Simulation summary

AlCuNbNi [P4mm, #99] by DFT (PBE) -> lowest zone-center optical phonon frequency (negative if imaginary) 147.1 1/cm
La₂O₃ [P6/mmm, #191], -1% biaxial strain in the (0001) plane by DFT-LDA -> calculated smallest direct gap 1.837 eV; vs measured: La2O3 (C-form, Ia-3): optical gap 5.6 eV (film, onset of strong absorption, UV absorption edge)